Calculated properties

[r2SCAN shifted to the HSE06 gap] monoclinic K3Sn(HF2)F6 (C2/c): refractive index at 589 nm (along c) = 1.38, refractive index at 589 nm (along b) = 1.38, refractive index at 589 nm (along a) = 1.40
[r2SCAN+U+rVV10 shifted to the HSE06 gap] NaNpVCl6 (P-31c): refractive index at 589 nm (across c) = 1.80, refractive index at 589 nm (along c) = 1.74
[r2SCAN+U shifted to the HSE06 gap] triclinic SrFeIrO5 (strontium iron iridium oxide) (P-1): refractive index at 589 nm (at 38° from c) = 3.11, refractive index at 589 nm (at 52° from a) = 2.75, refractive index at 589 nm (at 41° from a) = 3.18
[r2SCAN shifted to the HSE06 gap] orthorhombic YWN3 (yttrium tungsten nitride) (Cmcm): refractive index at 589 nm (along a) = 2.98, refractive index at 589 nm (along b) = 2.70, refractive index at 589 nm (along c) = 2.99
[r2SCAN+rVV10 shifted to the HSE06 gap] triclinic C17H11NO4 (P-1): refractive index at 589 nm (at 12° from a) = 1.71, refractive index at 589 nm (at 36° from c) = 1.88, refractive index at 589 nm (at 47° from b) = 2.07
[r2SCAN shifted to the HSE06 gap] triclinic SrSe2O5 (P-1): refractive index at 589 nm (at 41° from c) = 1.83, refractive index at 589 nm (at 50° from b) = 1.85, refractive index at 589 nm (at 27° from a) = 1.92
[r2SCAN+rVV10 shifted to the HSE06 gap] TlAcS2 (R-3m): refractive index at 589 nm (across c) = 2.65, refractive index at 589 nm (along c) = 2.63
[r2SCAN+rVV10 shifted to the HSE06 gap] tetragonal Na6AuBr8 (sodium gold bromide) (I4/mmm): refractive index at 589 nm (across c) = 1.90, refractive index at 589 nm (along c) = 1.55
[r2SCAN shifted to the HSE06 gap] monoclinic Sm2DyErN4 (samarium dysprosium erbium nitride) (P2/m): refractive index at 589 nm (perpendicular to the ab plane) = 2.81, refractive index at 589 nm (along b) = 2.82, refractive index at 589 nm (along a) = 2.83
[r2SCAN+rVV10 shifted to the HSE06 gap] orthorhombic Cs5Nb2S4Br9 (Immm): refractive index at 589 nm (along a) = 2.01, refractive index at 589 nm (along b) = 2.04, refractive index at 589 nm (along c) = 2.14
[r2SCAN+rVV10 shifted to the HSE06 gap] triclinic C34H38N4O2 (P-1): refractive index at 589 nm (at 45° from a) = 0.00, refractive index at 589 nm (another way at 45° from a) = 1.51, refractive index at 589 nm (at 24° from b) = 2.00
[r2SCAN shifted to the HSE06 gap] trigonal MgZnSnF6 (magnesium zinc tin fluoride) (P312): refractive index at 589 nm (across c) = 1.65, refractive index at 589 nm (along c) = 1.66
[r2SCAN+rVV10 shifted to the HSE06 gap] monoclinic C8H5FeNO2S (P21/m): refractive index at 589 nm (along b) = 1.80, refractive index at 589 nm (at 39° from c) = 1.84, refractive index at 589 nm (at 40° from a) = 1.97
[r2SCAN shifted to the HSE06 gap] monoclinic BiGa2O2(AsO4) (C2/c): refractive index at 589 nm (along b) = 2.02, refractive index at 589 nm (at 11° from a) = 2.06, refractive index at 589 nm (at 25° from c) = 2.16
[r2SCAN shifted to the HSE06 gap] Mn2TiS4 (C2/m): refractive index at 589 nm (at 45° from a) = 2.46, refractive index at 589 nm (at 18° from c) = 2.28, refractive index at 589 nm (along b) = 3.20
[r2SCAN shifted to the HSE06 gap] monoclinic Na2Y3(TeO3)4Cl3 (C2/c): refractive index at 589 nm (nearly perpendicular to the bc plane) = 1.96, refractive index at 589 nm (along b) = 2.02, refractive index at 589 nm (at 7° from c) = 2.03
[r2SCAN+rVV10 shifted to the HSE06 gap] trigonal Cu3P2Se8 (P-3m1): refractive index at 589 nm (across c) = 3.36, refractive index at 589 nm (along c) = 3.63
[r2SCAN shifted to the HSE06 gap] AuGaS2 (I-42d): refractive index at 589 nm (across c) = 3.03, refractive index at 589 nm (along c) = 2.83
[r2SCAN+U shifted to the HSE06 gap] scheelite ErCrO4: refractive index at 589 nm (across c) = 2.38, refractive index at 589 nm (along c) = 2.24
[r2SCAN shifted to the HSE06 gap] rhombohedral Nd6TcO12 (neodymium technetium oxide) (R-3): refractive index at 589 nm (across c) = 2.28, refractive index at 589 nm (along c) = 2.23
[r2SCAN+U+rVV10 shifted to the HSE06 gap] monoclinic CdFe2I8 (cadmium iron iodide) (C2/m): refractive index at 589 nm (along b) = 2.61, refractive index at 589 nm (at 28° from c) = 2.94, refractive index at 589 nm (at 31° from a) = 3.17
[r2SCAN shifted to the HSE06 gap] tetragonal intermetallic KPb (I41/acd): refractive index at 589 nm (across c) = 3.70, refractive index at 589 nm (along c) = 3.13
[r2SCAN shifted to the HSE06 gap] orthorhombic Sr2HoCu2GaO7 (Ima2): refractive index at 589 nm (along a) = 1.93, refractive index at 589 nm (along b) = 2.37, refractive index at 589 nm (along c) = 2.35
[r2SCAN+rVV10 shifted to the HSE06 gap] orthorhombic Ba3SnTeS4 (Cmcm): refractive index at 589 nm (along a) = 2.43, refractive index at 589 nm (along b) = 2.41, refractive index at 589 nm (along c) = 2.44